When nickel incorporated on the tantalum sublattice in wolframite-type InTaO₄ (1 in 4) is calculated with GGA-PBEsol, the cell spin magnetic moment is 1 μB and the largest single-site spin moment (m_max) is 0.292 μB.

We ran GGA-PBEsol on tellurium incorporated on the chlorine sublattice (6-fold site) in Cs₂InCl₅ (space group P4/mmm, #123) (1 in 20) and found that its cell spin magnetic moment is 1 μB and its largest single-site spin moment (m_max) is 0.481 μB.

We ran r²SCAN on a neutral scandium-site vacancy in Sc₆InN₇ (space group R3̄, #148) (28-atom cell) (remark: doubtful: the moment doesn't fit the electron count, so bands are partly filled on this k-mesh) and found that its cell spin magnetic moment is 1.868 μB and its largest single-site spin moment (m_max) is 0.395 μB.

When a neutral germanium-site vacancy (site 2 of 2) in Ti₂Pt₂GeSi (space group R3m, #160) (48-atom cell) is calculated with HSE06 (remark: doubtful), the cell spin magnetic moment is 0.500 μB and the largest single-site spin moment (m_max) is 0.150 μB.

When Bi substituting for Sn in Li2SnI4 (space group P-1) (1 in 5) is calculated with mBEEF, the cell spin magnetic moment is 1 μB and the largest single-site spin moment (m_max) is 0.451 μB.

We ran GGA-PBEsol on neutral hydrogen in an interstitial position in Sr₄HfO₆ (space group R3̄c, #167) (44-atom cell) (remark: doubtful) and found that its cell spin magnetic moment is 0.984 μB.

We ran r²SCAN on Si substituting for As in BaZrAs2O8 (space group P-3) (1 in 6) and found that its cell spin magnetic moment is 1 μB and its largest single-site spin moment (m_max) is 0.442 μB.

When a neutral Ag interstitial in AgCu2BiF8 (space group I422) (24-atom cell) is calculated with SCAN+rVV10, the cell spin magnetic moment is 3 μB and the largest single-site spin moment (m_max) is 0.604 μB.

When oxygen incorporated on the arsenic sublattice (site 4 of 4) in Ga₂Al₂PAs₃ (space group Cm, #8) (1 in 12) is calculated with GGA-PBEsol (remark: doubtful), the cell spin magnetic moment is 0.107 μB and the largest single-site spin moment (m_max) is 0.017 μB.

We ran MVS on Ga substituting for Te in gamma-TeO2 (space group P212121) (1 in 8) and found that its cell spin magnetic moment is 1.001 μB and its largest single-site spin moment (m_max) is 0.232 μB.

When Cd substituting for Bi (site 1 of 2) in SrBi2O4 (space group C2/m) (1 in 8) is calculated with LDA, the cell spin magnetic moment is 0.999 μB and the largest single-site spin moment (m_max) is 0.389 μB.

When a neutral oxygen-site vacancy in gillardite (H₆Cu₃NiO₆Cl₂) (36-atom cell) is calculated with r²SCAN, the cell spin magnetic moment is 8 μB and the largest single-site spin moment (m_max) is 1.691 μB.

We ran AM05 on niobium incorporated on the copper sublattice in CuAlTe₂ (space group I4̄2d, #122) (1 in 8) and found that its cell spin magnetic moment is 3.993 μB and its largest single-site spin moment (m_max) is 2.276 μB.

When a neutral K vacancy in KCuC2 (space group P42/mmc) (32-atom cell) is calculated with GGA-PBEsol, the cell spin magnetic moment is 0.999 μB and the largest single-site spin moment (m_max) is 0.069 μB.

We ran N12 on N substituting for O (2-fold site) in BiO2 (space group Pnna) (1 in 32) and found that its cell spin magnetic moment is 1.007 μB and its largest single-site spin moment (m_max) is 0.749 μB.

When Ru substituting for In in CdIn2O4 (space group I41/amd) (1 in 8) is calculated with TASK, the cell spin magnetic moment is 1.058 μB and the largest single-site spin moment (m_max) is 0.932 μB.

When nickel incorporated on the tantalum sublattice in wolframite-type ScTaO₄ (1 in 4) is calculated with GGA-PBEsol, the cell spin magnetic moment is 1 μB and the largest single-site spin moment (m_max) is 0.266 μB.

When lanthanum incorporated on the barium sublattice in Ba₂CaS₃ (space group P3̄m1, #164) (25% La) is calculated with HSE06 (remark: doubtful), the cell spin magnetic moment is 0.333 μB and the largest single-site spin moment (m_max) is 0.087 μB.

When nitrogen incorporated on the oxygen sublattice (site 3 of 3) in Lu₂Ge₂O₇ (space group C2/m, #12) (1 in 21) is calculated with r²SCAN, the cell spin magnetic moment is 1 μB and the largest single-site spin moment (m_max) is 0.655 μB.

We ran r2SCAN+D3(BJ)-ATM on a neutral arsenic interstitial in In₃AlAs₄ (space group R3m, #160) (48-atom cell) (remark: doubtful) and found that its cell spin magnetic moment is 0.333 μB and its largest single-site spin moment (m_max) is 0.061 μB.

When chlorine incorporated on the oxygen sublattice in ScInO₃ (space group R3̄, #148) (16.7% Cl) is calculated with SCAN (remark: doubtful: the moment doesn't fit the electron count, so bands are partly filled on this k-mesh), the cell spin magnetic moment is 0.814 μB and the largest single-site spin moment (m_max) is 0.299 μB.

We ran r²SCAN on oxygen incorporated on the fluorine sublattice (site 2 of 2) in LiVF₆ (space group C2/m, #12) (4.17% O) and found that its cell spin magnetic moment is 1 μB and its largest single-site spin moment (m_max) is 0.860 μB.

We ran r²SCAN on hafnium incorporated on the cadmium sublattice in chalcopyrite CdSiAs₂ (1 in 10) and found that its cell spin magnetic moment is 1.998 μB and its largest single-site spin moment (m_max) is 0.703 μB.

We ran OFR2 on tin incorporated on the aluminum sublattice in YAP (YAlO₃) (1 in 8) and found that its cell spin magnetic moment is 1 μB and its largest single-site spin moment (m_max) is 0.383 μB.

We ran r²SCAN on a neutral fluorine-site vacancy in KCdCO₃F (space group P6̄c2, #188) (42-atom cell) and found that its cell spin magnetic moment is 1 μB and its largest single-site spin moment (m_max) is 0.058 μB.

When vanadium incorporated on the tungsten sublattice (next to 6 Se) in W₃MoSe₃Te₅ (space group P3m1, #156) (1 in 9) is calculated with SOGGA11 (remark: doubtful), the cell spin magnetic moment is 0.156 μB and the largest single-site spin moment (m_max) is 0.073 μB.

We ran r²SCAN on a neutral F vacancy (site 4 of 6) in CsSnGaF6 (space group P1) (27-atom cell) and found that its cell spin magnetic moment is 1 μB and its largest single-site spin moment (m_max) is 0.240 μB.

When bismuth incorporated on the tellurium sublattice in SnTeS₄ (space group Pmn2₁, #31) (1 in 4) is calculated with r2SCAN+D3(BJ)-ATM (remark: doubtful: the moment doesn't fit the electron count, so bands are partly filled on this k-mesh), the cell spin magnetic moment is 0.532 μB and the largest single-site spin moment (m_max) is 0.074 μB.

We ran r²SCAN on P substituting for Se in a sheet of TeSe2 (1 in 24) and found that its cell spin magnetic moment is 1 μB and its largest single-site spin moment (m_max) is 0.064 μB.

We ran r2SCAN+D3(BJ)-ATM on Cl substituting for S (site 5 of 10) in AgZn3InS5 (space group P1) (1 in 20) and found that its cell spin magnetic moment is 1 μB and its largest single-site spin moment (m_max) is 0.244 μB.

When bismuth incorporated on the tin sublattice in ZnAl₂SnN₄ (space group Pm, #6) (1 in 4) is calculated with GGA-PBEsol, the cell spin magnetic moment is 0.969 μB and the largest single-site spin moment (m_max) is 0.253 μB.

When a neutral Rb vacancy in Rb2GeAs2 (space group Ibam) (30-atom cell) is calculated with HSE06, the cell spin magnetic moment is 1 μB and the largest single-site spin moment (m_max) is 0.113 μB.